Relaxed structures from a DFT study of a Si dangling bond (backed by two Si and one Ge, a centre of the Pb family) near the interface of SiO2 on Si0.5Ge0.5(001) strained to Si

They can include metastable forms and reference structures, such as a clean host or a free molecule. Learned potentials proposed many of the starting structures, and made any amorphous part.

A reaction's end (FGe44H7O69Si89), relaxed in r2SCAN:
210
Lattice="10.8886 0 0 0 10.8886 0 0.5626 0.159 30.5215" pbc="T T T"
O 2.862 8.155 0.131
O 8.377 2.664 0.249
Si 4.398 4.143 0.632
Si 1.69 7.081 0.584
Si 3.934 9.316 0.622
Si 1.318 1.237 0.707
Si 9.138 9.1 0.742
Si 7.282 1.539 0.761
Si 9.446 3.779 0.836
Si 7.5 7.345 0.754
Si 2.798 5.391 1.865
Ge 5.62 8.225 1.937
Ge 5.722 2.797 2.048
Si 8.312 5.493 1.992
Ge 0.138 8.228 1.96
Si 2.811 10.873 2
Si 8.279 10.817 2.113
Ge 0.105 2.631 2.173
Ge 4.205 6.76 3.302
Ge 4.219 1.384 3.356
Si 1.534 4.079 3.393
Ge 9.713 6.787 3.425
Si 1.49 9.549 3.427
Si 7.023 4.157 3.471
Si 6.879 9.548 3.48
Ge 9.62 1.26 3.555
Si 2.878 8.171 4.738
Si 2.889 2.762 4.786
Ge 0.173 5.393 4.848
Ge 5.557 5.431 4.828
Si 8.307 8.188 4.79
Si 8.323 2.76 4.852
Ge 0.146 10.805 4.926
Ge 5.533 10.894 4.867
Ge 1.551 1.379 6.221
Ge 6.965 1.39 6.244
Si 4.197 4.08 6.234
Ge 1.571 6.813 6.211
Ge 6.976 6.821 6.219
Si 4.157 9.506 6.214
Si 9.667 4.063 6.255
Si 9.613 9.481 6.269
Si 2.872 5.419 7.639
Si 8.303 5.404 7.615
Ge 0.152 8.165 7.638
Ge 5.579 8.21 7.63
Si 2.843 10.849 7.622
Si 8.292 10.862 7.641
Ge 0.163 2.74 7.663
Ge 5.587 2.769 7.654
Ge 4.184 1.352 9.011
Ge 9.652 6.761 9.027
Si 1.516 9.524 9.042
Si 6.952 9.545 9.05
Ge 9.639 1.345 9.062
Si 1.551 4.078 9.052
Si 6.988 4.092 9.055
Ge 4.208 6.805 9.056
Si 2.892 2.741 10.442
Si 2.858 8.206 10.448
Si 8.304 8.166 10.39
Ge 5.555 10.888 10.445
Si 8.31 2.752 10.468
Ge 5.609 5.415 10.468
Ge 11.037 5.38 10.452
Ge 11.032 10.84 10.471
Ge 1.543 6.778 11.843
Si 9.605 9.477 11.808
Ge 1.568 1.354 11.851
Ge 6.917 1.402 11.87
Si 4.227 4.068 11.862
Si 9.667 4.063 11.882
Ge 7.012 6.812 11.865
Si 4.175 9.567 11.855
Si 2.915 5.408 13.248
Ge 10.962 8.115 13.209
Ge 5.591 8.239 13.198
Si 8.229 10.802 13.159
Ge 11.075 2.724 13.261
Si 8.346 5.414 13.285
Si 2.872 10.886 13.32
Ge 5.567 2.794 13.371
Ge 9.608 1.243 14.494
Si 1.6 4.07 14.65
Ge 4.273 6.84 14.621
Si 1.466 9.44 14.553
Si 7.025 4.148 14.743
Si 6.934 9.533 14.656
Ge 4.185 1.388 14.821
Ge 9.648 6.774 14.761
Si 10.937 10.716 15.854
Si 8.381 2.655 15.959
Si 2.812 8.162 15.961
Ge 11.139 5.382 16.09
Ge 5.821 5.709 16.126
Si 8.268 8.228 16.081
Si 3.033 2.989 16.214
Ge 5.642 10.873 16.157
O 1.071 0.892 16.566
Si 10.08 3.609 17.245
Si 3.988 9.613 17.331
Si 7.324 1.161 17.413
Si 4.238 4.595 17.361
Si 1.838 6.578 17.396
Si 9.444 9.747 17.363
Si 0.808 2.006 17.711
O 2.303 2.651 17.704
Ge 6.926 7.202 17.78
O 3.075 5.63 17.911
H 3.075 10.63 17.906
O 8.426 10.929 17.914
O 5.011 3.96 18.648
H 9.645 3.997 18.598
O 6.819 2.006 18.717
O 1.112 7.19 18.72
O 10.012 8.962 18.693
Si 5.315 8.578 18.904
O 0.36 1.2 19.05
Si 6.328 3.396 19.387
O 7.542 4.479 19.421
O 9.59 6.408 19.448
Si 10.637 7.656 19.436
Si 8.005 6.034 19.648
O 5.916 9.872 19.742
O 4.788 7.525 20.055
F 2.841 9.645 20.265
Si 10.932 1.248 20.626
H 2.166 10.209 20.615
O 5.875 3.084 20.893
O 11.017 8.12 20.943
O 9.353 1.185 20.995
O 0.701 2.594 21.187
O 7.76 6.336 21.241
Si 5.631 10.412 21.247
O 0.709 10.754 21.237
O 4.632 0.788 21.353
O 3.283 2.994 21.52
Si 4.583 7.673 21.66
Si 4.734 2.351 21.763
O 7.038 10.939 21.829
O 1.597 4.976 21.914
Si 10.903 9.412 21.898
O 3.059 7.276 22.026
Si 8.587 0.278 22.115
Si 1.807 3.36 22.078
O 5.012 9.179 22.104
O 9.338 9.729 22.139
O 5.527 6.646 22.477
Si 7.033 6.112 22.678
Si 2.344 6.078 22.837
O 7.031 4.552 23.143
O 5.224 2.554 23.295
O 0.773 9.16 23.288
O 8.746 0.988 23.548
O 1.548 2.825 23.578
O 3.478 5.235 23.628
O 1.349 6.693 23.947
O 7.724 6.973 23.868
Si 6.234 3.52 24.117
H 2.004 3.23 24.324
Si 0.674 8.061 24.47
O 10.031 7.747 24.784
Si 8.106 1.217 25.008
O 7.225 2.574 24.974
O 5.377 4.401 25.174
Si 3.939 5.124 25.162
Si 8.588 7.217 25.213
O 7.205 10.806 25.418
O 2.783 4.192 25.825
O 4.036 6.585 25.833
O 1.383 8.63 25.785
O 9.344 1.434 26.025
O 8.725 5.81 26.022
O 7.957 8.364 26.179
O 5.441 8.84 26.203
Si 6.889 9.559 26.417
H 2.837 10.615 26.371
O 0.783 2.681 26.663
Si 4.553 7.673 26.917
Si 2.159 9.448 26.944
Si 10.177 2.235 27.148
Si 2.058 3.559 27.123
O 9.38 3.612 27.488
Si 8.985 5.189 27.496
O 3.266 8.415 27.566
O 3.14 2.614 27.858
O 5.299 4.168 27.921
O 6.928 10.178 27.921
O 5.431 6.849 28.013
O 1.645 4.779 28.087
O 1.1 9.957 28.06
O 5.41 1.464 28.247
O 10.203 6.037 28.185
O 7.62 5.354 28.341
O 10.366 1.192 28.38
Si 4.594 2.83 28.526
Si 6.034 5.46 28.597
Si 6.174 0.237 28.995
Si 0.597 5.537 29.052
Si 11.028 10.767 29.079
O 9.915 9.749 29.686
O 1.414 6.73 29.776
H 7.761 7.276 29.845
O 5.105 10.22 29.813
O 7.26 0.916 29.973
O 4.452 3.127 30.113
O 10.92 4.472 30.117
H 2.451 2.294 30.227
O 5.757 5.396 30.201
O 0.96 0.328 30.393

A reaction's end (FGe44H7O69Si89), relaxed in r2SCAN:
210
Lattice="10.8886 0 0 0 10.8886 0 0.5626 0.159 30.5215" pbc="T T T"
O 2.864 8.156 0.133
O 8.378 2.666 0.247
Si 4.403 4.144 0.628
Si 1.693 7.08 0.584
Si 3.935 9.318 0.624
Si 1.319 1.239 0.707
Si 7.501 7.347 0.749
Si 9.139 9.103 0.737
Si 7.282 1.542 0.76
Si 9.45 3.779 0.834
Si 2.8 5.39 1.863
Ge 5.621 8.225 1.936
Ge 5.722 2.798 2.048
Si 8.313 5.495 1.987
Ge 0.138 8.229 1.957
Si 2.811 10.875 2.001
Si 8.277 10.818 2.111
Ge 0.102 2.628 2.175
Ge 4.204 6.761 3.3
Ge 4.217 1.387 3.356
Si 1.531 4.08 3.39
Ge 9.71 6.791 3.422
Si 1.487 9.551 3.425
Si 7.022 4.16 3.468
Si 6.876 9.55 3.478
Ge 9.616 1.261 3.555
Si 2.874 8.171 4.735
Si 2.885 2.764 4.785
Ge 0.169 5.394 4.845
Ge 5.554 5.433 4.826
Si 8.303 8.19 4.789
Si 8.319 2.762 4.851
Ge 0.142 10.806 4.925
Ge 5.529 10.895 4.866
Ge 1.543 1.382 6.219
Ge 6.959 1.393 6.242
Si 4.192 4.083 6.233
Ge 1.566 6.815 6.208
Ge 6.97 6.823 6.218
Si 4.15 9.506 6.212
Si 9.66 4.065 6.252
Si 9.608 9.483 6.269
Si 2.865 5.422 7.637
Si 8.295 5.405 7.613
Ge 0.146 8.167 7.636
Ge 5.571 8.211 7.629
Si 2.832 10.849 7.619
Si 8.285 10.866 7.639
Ge 0.154 2.742 7.662
Ge 5.581 2.771 7.652
Ge 4.174 1.352 9.004
Si 1.542 4.082 9.049
Ge 9.646 6.763 9.023
Si 1.503 9.528 9.043
Si 6.943 9.549 9.047
Ge 9.628 1.349 9.063
Si 6.979 4.095 9.056
Ge 4.199 6.808 9.057
Si 2.88 2.737 10.433
Ge 11.028 5.383 10.45
Si 2.85 8.212 10.448
Si 8.296 8.167 10.383
Ge 5.543 10.891 10.44
Si 8.298 2.756 10.47
Ge 5.596 5.415 10.471
Ge 11.015 10.842 10.475
Ge 1.557 1.357 11.848
Ge 1.531 6.787 11.84
Si 9.582 9.479 11.811
Ge 6.898 1.406 11.869
Si 4.21 4.059 11.856
Si 9.659 4.067 11.881
Ge 7.004 6.817 11.859
Si 4.165 9.573 11.856
Si 2.898 5.404 13.235
Ge 10.95 8.125 13.207
Ge 5.587 8.248 13.195
Si 8.193 10.799 13.162
Ge 11.066 2.725 13.259
Si 8.336 5.42 13.28
Si 2.861 10.893 13.322
Ge 5.543 2.789 13.376
Ge 9.593 1.233 14.475
Si 1.585 4.082 14.648
Ge 4.282 6.82 14.594
Si 1.457 9.448 14.554
Si 7.011 4.146 14.728
Si 6.895 9.544 14.684
Ge 4.153 1.396 14.843
Ge 9.634 6.786 14.756
Si 8.364 2.647 15.93
Si 2.799 8.119 15.917
Si 10.931 10.734 15.853
Ge 11.111 5.382 16.087
Ge 5.822 5.707 16.121
Si 8.27 8.25 16.082
Si 3.008 3.013 16.229
Ge 5.584 10.876 16.213
O 1.034 0.971 16.508
Si 10.032 3.621 17.233
Si 7.317 1.175 17.409
Si 4.241 4.609 17.373
Si 1.823 6.57 17.38
Si 3.95 9.515 17.35
Si 9.447 9.767 17.374
Si 0.761 2.027 17.705
O 2.241 2.709 17.705
Ge 6.952 7.194 17.776
O 3.07 5.642 17.91
O 8.409 10.936 17.91
F 2.817 10.402 18.087
H 9.567 4.03 18.568
O 6.866 2.06 18.704
O 5.04 4.026 18.669
O 1.116 7.224 18.693
O 9.997 8.975 18.704
H 3.911 1.608 18.826
H 4.537 1.227 18.929
Si 5.328 8.54 18.919
O 11.198 1.194 19.017
Si 6.34 3.419 19.407
Si 10.653 7.682 19.442
O 7.55 4.504 19.489
O 9.61 6.428 19.471
Si 8.028 6.055 19.677
O 5.864 9.867 19.754
O 4.791 7.494 20.071
Si 10.947 1.224 20.61
O 5.872 3.047 20.893
O 11.077 8.138 20.935
O 9.362 1.165 20.994
O 0.705 2.596 21.137
O 0.741 10.775 21.236
O 7.776 6.387 21.263
Si 5.651 10.379 21.286
O 4.664 0.751 21.449
O 3.288 2.961 21.526
Si 4.59 7.629 21.678
Si 4.74 2.331 21.788
O 7.085 10.843 21.832
O 1.608 4.955 21.896
Si 10.982 9.439 21.892
O 3.057 7.253 22.018
Si 8.629 0.245 22.121
Si 1.802 3.336 22.055
O 4.987 9.144 22.106
O 9.408 9.716 22.174
O 5.533 6.61 22.496
Si 7.055 6.115 22.696
Si 2.337 6.055 22.833
O 7.071 4.55 23.142
O 5.234 2.577 23.311
O 0.846 9.154 23.285
O 8.738 0.986 23.545
O 1.521 2.812 23.556
O 3.476 5.224 23.627
O 1.338 6.67 23.937
O 7.717 6.985 23.891
Si 6.258 3.534 24.123
H 1.994 3.203 24.298
Si 0.691 8.055 24.458
O 10.037 7.77 24.756
Si 8.113 1.219 25.008
O 7.239 2.582 24.984
O 5.406 4.435 25.167
Si 3.951 5.127 25.158
Si 8.607 7.234 25.218
O 7.209 10.812 25.426
O 2.811 4.181 25.828
O 4.032 6.591 25.826
O 1.39 8.593 25.794
O 9.354 1.432 26.022
O 8.755 5.825 26.022
O 7.982 8.376 26.191
O 5.459 8.833 26.197
H 2.822 10.607 26.346
Si 6.9 9.562 26.421
O 0.793 2.681 26.652
Si 4.561 7.674 26.91
Si 2.16 9.439 26.936
Si 10.189 2.236 27.14
Si 2.067 3.557 27.119
O 9.394 3.615 27.482
Si 8.996 5.192 27.494
O 3.282 8.426 27.565
O 3.137 2.609 27.868
O 5.298 4.162 27.917
O 6.929 10.175 27.927
O 5.433 6.843 28.005
O 1.645 4.781 28.076
O 1.103 9.951 28.053
O 5.41 1.46 28.244
O 10.204 6.038 28.2
O 7.622 5.349 28.327
O 10.379 1.196 28.376
Si 4.595 2.825 28.526
Si 6.037 5.455 28.588
Si 6.175 0.237 28.996
Si 0.604 5.533 29.053
Si 11.037 10.767 29.072
O 9.919 9.755 29.683
O 1.423 6.726 29.776
H 7.759 7.276 29.841
O 5.106 10.224 29.818
O 7.26 0.92 29.973
O 4.46 3.123 30.114
O 10.934 4.465 30.119
H 2.451 2.306 30.236
O 5.763 5.392 30.194
O 0.973 0.327 30.384

A reaction's end (FGe44H7O69Si89), relaxed in r2SCAN:
210
Lattice="10.8886 0 0 0 10.8886 0 0.5626 0.159 30.5215" pbc="T T T"
O 2.864 8.157 0.132
O 8.379 2.668 0.248
Si 4.405 4.146 0.629
Si 1.692 7.082 0.583
Si 3.935 9.319 0.622
Si 1.32 1.242 0.708
Si 7.502 7.349 0.75
Si 9.14 9.106 0.737
Si 7.283 1.544 0.761
Si 9.45 3.782 0.833
Si 2.801 5.392 1.862
Ge 5.622 8.227 1.936
Ge 5.724 2.801 2.05
Si 8.314 5.497 1.988
Ge 0.139 8.231 1.957
Si 2.812 10.877 2
Si 8.278 10.819 2.112
Ge 0.103 2.631 2.175
Ge 4.205 6.762 3.299
Ge 4.218 1.388 3.356
Si 1.533 4.082 3.391
Ge 9.712 6.792 3.423
Si 1.489 9.552 3.425
Si 7.025 4.162 3.47
Si 6.878 9.551 3.479
Ge 9.618 1.263 3.555
Si 2.876 8.173 4.735
Si 2.887 2.764 4.786
Ge 0.17 5.396 4.846
Ge 5.556 5.434 4.826
Si 8.305 8.191 4.79
Si 8.321 2.763 4.852
Ge 0.144 10.807 4.925
Ge 5.53 10.896 4.866
Ge 1.547 1.381 6.22
Ge 6.962 1.394 6.243
Si 4.194 4.084 6.233
Ge 1.568 6.816 6.209
Ge 6.972 6.824 6.219
Si 4.152 9.507 6.213
Si 9.663 4.066 6.253
Si 9.61 9.484 6.269
Si 2.868 5.422 7.638
Si 8.297 5.406 7.614
Ge 0.148 8.167 7.637
Ge 5.574 8.212 7.629
Si 2.835 10.849 7.621
Si 8.287 10.866 7.639
Ge 0.158 2.742 7.662
Ge 5.584 2.772 7.653
Ge 4.178 1.353 9.005
Si 1.545 4.081 9.049
Ge 9.648 6.763 9.024
Si 1.506 9.528 9.045
Si 6.946 9.549 9.047
Ge 9.631 1.349 9.063
Si 6.981 4.096 9.058
Ge 4.201 6.809 9.057
Si 2.885 2.738 10.434
Ge 11.031 5.382 10.45
Si 8.298 8.167 10.384
Ge 5.548 10.892 10.442
Si 8.302 2.755 10.471
Ge 5.598 5.418 10.47
Si 2.851 8.21 10.45
Ge 11.017 10.842 10.476
Ge 1.561 1.357 11.847
Ge 1.533 6.782 11.844
Si 9.585 9.478 11.813
Ge 6.906 1.403 11.871
Si 4.214 4.062 11.856
Si 9.662 4.067 11.882
Ge 7.005 6.819 11.861
Si 4.168 9.573 11.855
Si 2.904 5.403 13.241
Ge 10.952 8.122 13.209
Ge 5.588 8.249 13.196
Si 8.201 10.796 13.168
Ge 11.069 2.723 13.259
Si 8.338 5.42 13.28
Si 2.862 10.891 13.321
Ge 5.554 2.795 13.371
Ge 9.602 1.232 14.48
Ge 4.277 6.828 14.598
Si 1.462 9.44 14.554
Si 1.578 4.086 14.653
Si 7.018 4.149 14.734
Si 6.896 9.548 14.686
Ge 4.168 1.396 14.829
Ge 9.628 6.789 14.759
Si 8.367 2.641 15.934
Si 2.813 8.135 15.931
Si 10.932 10.719 15.854
Ge 11.112 5.392 16.092
Ge 5.829 5.721 16.116
Si 8.255 8.243 16.09
Si 3.027 3.019 16.207
Ge 5.59 10.886 16.209
O 1.054 0.931 16.54
Si 10.041 3.621 17.234
Si 3.938 9.568 17.35
Si 7.314 1.173 17.417
Si 4.251 4.624 17.367
Si 1.826 6.582 17.381
Si 9.439 9.758 17.373
Si 0.757 2.014 17.705
O 2.278 2.656 17.719
Ge 6.934 7.204 17.797
O 3.061 5.635 17.904
O 8.412 10.935 17.91
H 2.906 10.435 17.971
H 3.38 1.923 18.615
H 9.59 4.003 18.583
O 6.882 2.068 18.702
O 5.042 4.045 18.666
O 1.116 7.226 18.696
O 9.999 8.973 18.704
Si 5.3 8.565 18.913
O 11.223 1.194 19.031
F 4.112 1.439 18.987
Si 6.329 3.409 19.41
Si 10.648 7.675 19.443
O 7.542 4.5 19.495
O 9.607 6.419 19.457
Si 8.023 6.049 19.678
O 5.864 9.863 19.765
O 4.738 7.51 20.047
Si 10.949 1.214 20.625
O 5.865 3.034 20.894
O 11.067 8.128 20.937
O 9.363 1.147 20.992
O 0.698 2.586 21.158
O 0.745 10.76 21.238
O 7.792 6.388 21.265
Si 5.648 10.366 21.299
O 4.666 0.728 21.524
O 3.28 2.949 21.529
Si 4.574 7.616 21.661
Si 4.733 2.318 21.791
O 7.091 10.819 21.837
O 1.601 4.943 21.91
Si 10.986 9.426 21.9
O 3.044 7.243 22.022
Si 8.629 0.233 22.127
Si 1.802 3.324 22.072
O 4.992 9.118 22.11
O 9.416 9.71 22.192
O 5.522 6.577 22.448
Si 7.047 6.11 22.686
Si 2.333 6.045 22.842
O 7.079 4.549 23.139
O 5.222 2.597 23.314
O 0.857 9.138 23.288
O 8.737 0.99 23.543
O 1.526 2.799 23.573
O 3.477 5.22 23.633
O 7.677 6.99 23.893
O 1.335 6.655 23.951
Si 6.258 3.54 24.121
H 2.006 3.186 24.312
Si 0.679 8.04 24.459
O 10.017 7.758 24.721
Si 8.111 1.222 25.006
O 7.236 2.584 24.982
O 5.417 4.449 25.17
Si 3.956 5.128 25.162
Si 8.59 7.233 25.207
O 7.208 10.816 25.426
O 2.821 4.177 25.835
O 4.029 6.595 25.826
O 1.352 8.573 25.812
O 9.354 1.436 26.019
O 8.748 5.828 26.016
O 7.983 8.38 26.187
O 5.459 8.836 26.2
H 2.797 10.592 26.312
Si 6.9 9.565 26.42
O 0.792 2.686 26.654
Si 4.557 7.678 26.909
Si 2.144 9.433 26.928
Si 10.187 2.241 27.138
Si 2.068 3.56 27.123
O 9.391 3.62 27.478
Si 8.991 5.197 27.488
O 3.275 8.43 27.558
O 3.133 2.61 27.878
O 5.294 4.165 27.919
O 6.932 10.178 27.927
O 5.425 6.846 28.008
O 1.645 4.786 28.076
O 1.104 9.961 28.055
O 5.41 1.462 28.245
O 10.201 6.041 28.195
O 7.618 5.355 28.322
O 10.375 1.202 28.376
Si 4.594 2.827 28.529
Si 6.034 5.459 28.587
Si 6.176 0.239 28.995
Si 0.601 5.538 29.05
Si 11.035 10.774 29.072
O 9.92 9.76 29.684
O 1.419 6.73 29.775
H 7.762 7.276 29.841
O 5.107 10.224 29.817
O 7.259 0.922 29.975
O 4.464 3.123 30.118
O 10.931 4.469 30.116
H 2.454 2.311 30.24
O 5.764 5.394 30.194
O 0.97 0.334 30.385

A reaction's end (FGe44H7O69Si89), relaxed in r2SCAN:
210
Lattice="10.8886 0 0 0 10.8886 0 0.5626 0.159 30.5215" pbc="T T T"
O 2.865 8.153 0.134
O 8.379 2.662 0.249
Si 4.397 4.139 0.628
Si 1.693 7.078 0.586
Si 3.937 9.315 0.624
Si 1.318 1.233 0.705
Si 9.139 9.096 0.743
Si 7.283 1.536 0.758
Si 9.448 3.775 0.838
Si 7.501 7.343 0.755
Si 2.8 5.388 1.866
Ge 5.621 8.223 1.939
Ge 5.722 2.794 2.045
Si 8.313 5.49 1.992
Ge 0.14 8.225 1.96
Si 2.812 10.873 2
Si 8.279 10.815 2.112
Ge 0.105 2.625 2.175
Ge 4.205 6.759 3.302
Ge 4.218 1.384 3.356
Si 1.532 4.078 3.392
Ge 9.712 6.787 3.425
Si 1.49 9.549 3.426
Si 7.021 4.155 3.469
Si 6.879 9.549 3.48
Ge 9.618 1.259 3.557
Si 2.877 8.172 4.738
Si 2.889 2.762 4.786
Ge 0.172 5.393 4.848
Ge 5.556 5.431 4.828
Si 8.307 8.189 4.791
Si 8.321 2.761 4.852
Ge 0.145 10.805 4.926
Ge 5.533 10.895 4.866
Ge 1.548 1.381 6.221
Ge 6.963 1.392 6.244
Si 4.194 4.082 6.234
Ge 1.569 6.815 6.21
Ge 6.974 6.823 6.219
Si 4.156 9.508 6.214
Si 9.664 4.065 6.254
Si 9.611 9.482 6.27
Si 2.87 5.422 7.639
Si 8.301 5.407 7.615
Ge 0.15 8.168 7.639
Ge 5.578 8.212 7.63
Si 2.84 10.853 7.621
Si 8.29 10.866 7.641
Ge 0.161 2.744 7.663
Ge 5.585 2.772 7.654
Ge 4.178 1.358 9.01
Ge 9.649 6.766 9.028
Si 1.513 9.529 9.041
Si 6.949 9.55 9.05
Ge 9.635 1.35 9.062
Si 1.547 4.084 9.053
Si 6.984 4.096 9.055
Ge 4.205 6.808 9.057
Si 2.888 2.748 10.443
Si 2.856 8.211 10.448
Si 8.302 8.172 10.39
Ge 5.549 10.894 10.442
Si 8.306 2.758 10.468
Ge 5.604 5.418 10.469
Ge 11.034 5.387 10.453
Ge 11.03 10.847 10.47
Ge 1.541 6.787 11.844
Si 9.603 9.485 11.807
Ge 1.562 1.363 11.853
Ge 6.907 1.409 11.866
Si 4.221 4.074 11.867
Si 9.664 4.07 11.882
Ge 7.007 6.817 11.863
Si 4.17 9.575 11.854
Ge 10.964 8.129 13.21
Ge 5.587 8.247 13.195
Si 8.22 10.811 13.15
Ge 11.069 2.732 13.263
Si 2.908 5.418 13.252
Si 8.342 5.421 13.284
Si 2.869 10.895 13.321
Ge 5.558 2.796 13.376
Ge 9.592 1.252 14.487
Ge 4.272 6.852 14.624
Si 1.461 9.459 14.559
Si 6.932 9.538 14.65
Si 1.595 4.079 14.653
Si 7.019 4.153 14.739
Ge 4.172 1.395 14.834
Ge 9.648 6.785 14.754
Si 10.928 10.742 15.851
Si 8.378 2.668 15.959
Si 2.803 8.173 15.968
Ge 11.131 5.393 16.088
Ge 5.816 5.71 16.122
Si 8.277 8.244 16.074
Si 3.017 2.997 16.227
Ge 5.648 10.88 16.158
O 1.039 0.959 16.526
Si 10.068 3.631 17.248
Si 4.026 9.59 17.34
Si 7.324 1.174 17.413
Si 4.231 4.604 17.363
Si 1.829 6.586 17.397
Si 9.447 9.764 17.366
Si 0.789 2.023 17.719
O 2.278 2.683 17.714
Ge 6.954 7.187 17.764
O 3.072 5.646 17.911
O 8.418 10.937 17.915
F 3.063 10.689 18.03
O 5.009 3.979 18.649
H 9.617 4.037 18.589
O 6.808 2.015 18.714
O 1.112 7.205 18.723
O 10.001 8.964 18.689
Si 5.357 8.549 18.916
O 11.201 1.201 19.031
Si 6.319 3.402 19.392
O 7.538 4.481 19.435
Si 10.637 7.674 19.447
O 9.596 6.42 19.471
Si 8.014 6.032 19.658
O 5.925 9.862 19.747
O 4.834 7.499 20.074
H 2.641 8.987 20.16
H 2.708 9.724 20.225
Si 10.913 1.258 20.618
O 5.853 3.086 20.89
O 11.038 8.152 20.94
O 9.323 1.207 20.985
O 0.67 2.633 21.138
O 7.752 6.336 21.246
O 4.627 0.78 21.325
Si 5.64 10.415 21.25
O 0.68 10.809 21.269
O 3.26 2.98 21.518
Si 4.608 7.659 21.678
Si 4.712 2.342 21.753
O 1.599 4.987 21.889
Si 10.921 9.457 21.89
O 7.035 10.934 21.851
Si 1.778 3.366 22.049
O 3.076 7.266 22.009
Si 8.594 0.279 22.111
O 4.983 9.187 22.088
O 9.338 9.729 22.129
O 5.546 6.659 22.523
Si 7.05 6.102 22.695
Si 2.344 6.078 22.824
O 7.027 4.538 23.142
O 5.213 2.539 23.284
O 0.773 9.176 23.288
O 8.755 0.983 23.55
O 1.494 2.844 23.55
O 3.473 5.233 23.619
O 1.353 6.705 23.928
O 7.76 6.954 23.874
Si 6.224 3.502 24.11
H 1.964 3.234 24.295
Si 0.686 8.074 24.462
O 10.051 7.751 24.811
Si 8.107 1.207 25.005
O 7.213 2.557 24.967
O 5.367 4.385 25.165
Si 3.933 5.117 25.153
Si 8.61 7.211 25.226
O 7.212 10.792 25.416
O 2.774 4.189 25.817
O 4.039 6.575 25.829
O 1.414 8.636 25.772
O 9.336 1.433 26.03
O 8.742 5.802 26.032
O 7.961 8.351 26.186
O 5.446 8.83 26.198
Si 6.893 9.549 26.417
H 2.853 10.621 26.396
O 0.783 2.673 26.66
Si 4.557 7.664 26.912
Si 2.172 9.446 26.946
Si 10.179 2.227 27.149
Si 2.058 3.554 27.117
O 9.388 3.605 27.502
Si 8.992 5.182 27.507
O 3.274 8.407 27.568
O 3.143 2.61 27.85
O 5.304 4.161 27.919
O 6.926 10.17 27.92
O 5.437 6.841 28.008
O 1.645 4.771 28.086
O 1.102 9.941 28.059
O 5.41 1.458 28.247
O 10.206 6.032 28.2
O 7.624 5.347 28.347
O 10.372 1.182 28.379
Si 4.595 2.825 28.522
Si 6.038 5.454 28.596
Si 6.176 0.233 28.993
Si 0.604 5.53 29.057
Si 11.034 10.756 29.077
O 9.918 9.742 29.687
O 1.423 6.724 29.777
H 7.76 7.274 29.846
O 5.108 10.218 29.816
O 7.264 0.912 29.97
O 4.449 3.124 30.109
O 10.932 4.465 30.125
H 2.446 2.294 30.227
O 5.756 5.392 30.199
O 0.967 0.319 30.39
